First-principles data

- (100) tetragonal O4 Si1 Ti1 surface (P-42_1m, tetragonal), thickness t = 4.4 Å: TM calculated band gap 3.37 eV
- rhombohedral Bi1 Na1 O6 Ti2 (R3, rhombohedral), neutral Bi antisite on the Na site, 40-atom simulation cell: DFT (PBEsol) (remark: doubtful) net spin moment of the cell 0.378 μB, largest spin moment on one atom 0.069 μB
- trigonal Al6 Cu3 Ru1 (P3m1, trigonal), neutral vacancy on the Cu sublattice (site 3 of 3), 40-atom simulation cell: r2SCAN meta-GGA density of states within about 0.4 eV of the Fermi level 0.226 states/eV per atom
- hexagonal Sb3 Sc10 Te3 (P-62m, hexagonal), In at the Sc position (next to 3 Sb, 2 Sc and 3 Te), 1/20 substitution: r2SCAN meta-GGA lattice constant a 8.543 Å, lattice constant c 5.856 Å, mean distance from the doped site to its 8 nearest neighbours 3.093 Å, change in volume per atom 1.537 %
- orthorhombic Ga1 Si3 Ti2 (Amm2, orthorhombic): PBEsol+DMFT calculated band gap 0.00 eV
- Ir2Rh (Immm), Fe substituting for Rh, 1 in 9: DFT (PBEsol) (remark: doubtful) net spin moment of the cell 1.685 μB
- Sr2Ag2PBi (P3m1), (11-20) surface, 4.6 Å film: DFT (PBEsol) ionization potential 3.33 eV
- tetragonal C8 Cr1 Ta8 V1 (P4/m, tetragonal): r2SCAN meta-GGA density of states within about 0.4 eV of the Fermi level 0.332 states/eV per atom, spin polarisation near the Fermi level -8.81 %, largest spin moment on one atom 2.707 μB
- rhombohedral Ba8 Cu1 Pd3 (R-3m, rhombohedral), neutral Pd interstitial, 24-atom simulation cell: DFT (PBEsol) density of states within about 0.4 eV of the Fermi level 0.645 states/eV per atom
- monoclinic Re3 S6 Se4 W2 (Cm, monoclinic): rev-vdW-DF2 density of states within about 0.4 eV of the Fermi level 0.351 states/eV per atom
- (100) tetragonal Ca1 Ru1 Sn1 surface (P4/nmm, tetragonal), thickness t = 9.0 Å: DFT-LDA work function 3.87 eV
- TiWAg3Al3 (Pmmm): AM05 density of states within about 0.4 eV of the Fermi level 0.691 states/eV per atom